Calculations on the C_O–V_O complex in β-gallium(III) oxide (#12) (charge state +2, on 3-fold and 4-fold coordinated O sites, C1 symmetry) with HSE06 at r2SCAN's lattice (remark: the structure may be metastable in r2SCAN) yield a C-O bond distance at the defect site of 1.545 Å.

Calculations on a C atom (in C2H3O2; bonded to 2 O and C) of reacted acetic acid (split into C2H3O2 (on Hf) and H (on O)) on non-crystalline HfO₂ carrying 6.7 fluorine atoms per nm² of surface (0.84 nm⁻² coverage) with r2SCAN+rVV10 (remark: one small patch, and a learned potential made the glass; the surface is metastable, as it has a lower form; other products may be lower) yield a C–O bond length of 1.27 Å, a carbon–carbon bond length of 1.49 Å and a height relative to the topmost heavy atom of the surface before adsorption of -0.5 Å.

Calculations on a C atom (in CO; bonded to O, and to 3 W of the surface) of reacted Mo(CO)6 (split into C5MoO5 (on W) and CO (on W)) on pristine W(110) (0.88 nm⁻² coverage) with r2SCAN+rVV10 (remark: other products may be lower) yield a C–O bond length of 1.18 Å, a shortest C(adsorbate)–W(surface) bond length of 2.01 Å, a d_max(C–W) to the surface of 2.59 Å and a height relative to the topmost heavy atom of the surface before adsorption of 1.8 Å.

With r2SCAN+rVV10, we obtain for a C atom (bonded to O and Co; one of 2 alike) of intact adsorbed Co(CO)3(NO) on clean NiAl(110) (1.08 nm⁻² coverage) a C–O bond length of 1.14 Å, a C–Co bond length of 1.76 Å and a height relative to the topmost heavy atom of the surface before adsorption of 3.5 Å.

With r2SCAN+rVV10, we obtain for a C atom (bonded to O and Mo; one of 6 alike) of intact adsorbed Mo(CO)6 on hydroxylated m-ZrO₂(1̄11) slab with 4.5 bridge-bonded OH per nm² of surface (0.75 nm⁻² coverage) a C–O bond length of 1.14 Å, a C–Mo bond length of 2.06 Å and a height relative to the topmost heavy atom of the surface before adsorption of 2.5 Å.

Calculations on C on O's site next to W on In's site in bixbyite In2O3 (Ia-3) (charge +3, C1 symmetry) with r²SCAN yield a C-O bond distance at the defect site of 1.520 Å and a total spin magnetic moment of 0 μB.

With r2SCAN+rVV10, we obtain for a C atom (bonded to O and Co; one of 2 alike) of intact adsorbed CoCp(CO)2 on amorphous Al₂O₃ with a surface OH density of 7.2 nm⁻² (0.90 nm⁻² coverage) (remark: one small patch, and a learned potential made the glass; the surface is metastable, as it has a lower form) a C–O bond length of 1.15 Å, a C–Co bond length of 1.73 Å and a height relative to the topmost heavy atom of the surface before adsorption of 2.3 Å.

Calculations on a C atom (bonded to O and S) of intact adsorbed COS on pristine Rh(111) (1.01 nm⁻² coverage) with r2SCAN+rVV10 (remark: at best metastable, as a reacted form is lower) yield a C–O bond length of 1.15 Å, a C–S bond length of 1.59 Å and a height relative to the topmost heavy atom of the surface before adsorption of 3.0 Å.

Calculations on a C atom (in C9H10O2Ru; bonded to O and Ru, and to N of the surface) of reacted RuCpEt(CO)2 (inserted into a surface Si-N bond) on amorphous Si3N4 with 4.3 NH2 and 4.3 NH per nm² (coverage 0.86 per nm²) with r2SCAN+rVV10 (remark: one small patch, and a learned potential made the glass; the surface is metastable, as it has a lower form; other products may be lower) yield a C–O bond length of 1.33 Å, a C–Ru bond length of 1.95 Å, a bond length between adsorbate C and surface N of 1.35 Å and a height relative to the topmost heavy atom of the surface before adsorption of 0.2 Å.

Calculations on a C atom (in C5MoO5; bonded to O, and to O and Ir of the surface) of reacted Mo(CO)6 (split into C5MoO5 (on Ir and O) and CO (on Ir)) on Ir(111)-(2×2) with 0.25 ML of O in fcc sites (0.98 nm⁻² coverage) with r2SCAN+rVV10 (remark: other products may be lower) yield a C–O bond length of 1.26 Å, a bond length between adsorbate C and surface O of 1.27 Å, a bond length between adsorbate C and surface Ir of 2.07 Å and a height relative to the topmost heavy atom of the surface before adsorption of 0.8 Å.

With r2SCAN+rVV10, we obtain for a C atom (in CO; bonded to O, and to 3 Cu of the surface) of reacted Fe(CO)5 (split into C4FeO4 (on Cu) and CO (on Cu)) on pristine Cu(111) (1.14 nm⁻² coverage) (remark: other products may be lower) a C–O bond length of 1.16 Å, a shortest C(adsorbate)–Cu(surface) bond length of 2.01 Å, a d_max(C–Cu) to the surface of 2.06 Å and a height relative to the topmost heavy atom of the surface before adsorption of 1.5 Å.

With r2SCAN+rVV10, we obtain for a C atom (bonded to O, and to 2 Mo of the surface) of intact adsorbed CO on Mo(110) with one threefold-site O atom per two top-layer Mo atoms (2×1 periodicity) (0.89 nm⁻² coverage) a C–O bond length of 1.16 Å, a shortest C(adsorbate)–Mo(surface) bond length of 2.01 Å, a d_max(C–Mo) to the surface of 2.54 Å and a height relative to the topmost heavy atom of the surface before adsorption of 0.7 Å.

With r2SCAN+rVV10, we obtain for a C atom (in C8H10O2Ru; bonded to O and Ru, and to Pt of the surface; one of 2 alike) of the adsorbed product of the step Ru(dmbd)(CO)3 → Ru(dmbd)(CO)2* + CO* (dmbd = 2,3-dimethylbutadiene) on pristine Pt(111) (0.94 nm⁻² coverage) (remark: the program warned about the relaxation's electronic state; the product may have lower forms) a C–O bond length of 1.17 Å, a C–Ru bond length of 2.00 Å, a bond length between adsorbate C and surface Pt of 2.01 Å and a height relative to the topmost heavy atom of the surface before adsorption of 2.2 Å.

With r2SCAN+rVV10, we obtain for a C atom (bonded to O and 3 C; one of 3 alike) of gaseous tris(tert-butoxy)(hydroxy)silane (Si(OH)(OtBu)3) (gas phase, single molecule) a C–O bond length of 1.44 Å and a carbon–carbon bond length of 1.52 Å.

With r2SCAN+rVV10, we obtain for a C atom (bonded to O and Mo; one of 6 alike) of gaseous hexacarbonylmolybdenum (Mo(CO)6) (gas phase, single molecule) a C–O bond length of 1.14 Å and a C–Mo bond length of 2.05 Å.

Calculations on a C atom (in C9H9O3Ru; bonded to O and Ru, and to 3 Ru of the surface; one of 2 alike) of the adsorbed product of the step Ru(dmbd)(CO)3 → C9H9O3Ru* + H* (Ru(dmbd)(CO)3 dissociates at a C-H bond of one of the diene's methyls; dmbd = 2,3-dimethylbutadiene) on Ru(0001)-(2×2) with 0.25 ML of O in hcp sites (0.99 nm⁻² coverage) with r2SCAN+rVV10 (remark: the product may have lower forms) yield a C–O bond length of 1.25 Å, a C–Ru bond length of 2.02 Å, a shortest C(adsorbate)–Ru(surface) bond length of 2.08 Å, a d_max(C–Ru) to the surface of 2.22 Å and a height relative to the topmost heavy atom of the surface before adsorption of 0.4 Å.